First-principles data

formula & case & functional & remark & NN distance around Zn [Å] \\
\hline
single Zn atom inserted into an amorphous SiN:H network with 20 at.% H & for q = +1, averaged over cells with only the lowest-energy site of each counted & DFT-r2SCAN & this method missed its lab check; the glass is a bond-switching model; the guest binds to a flaw of the glass in some cells & 2.10 \\
extra zinc atom in amorphous SiO$_2$ with an OH content of one group per six Si atoms & for q = +1, averaged over cells with only the lowest-energy site of each counted & DFT-r2SCAN & this method missed its lab check; the glass is a bond-switching model & 2.11 \\